| Formula | Space group | Case | Theory | Density of states within about 0.4 eV of the Fermi level [states/eV per atom] |
|---|---|---|---|---|
| Al5MgPt | P4/mmm | Ga atom occupying an Al lattice site (Ga_Al) (11-fold site), 1 in every 20 substituted | BEEF-vdW | 0.334 |
| YB4 (yttrium tetraboride) | P4/mbm | - | SG4 | 0.115 |